B2 ScAg in Pm-3m by DFT (PBE) → a-axis lattice constant 3.437 Å, mass per unit volume 6.252 g/cm³, ⟨dNN⟩ 2.976 Å, average bond length from Ag to its 8 closest atoms 2.976 Å [expt.: a = 3.412 Å (CsCl type, 298 K)]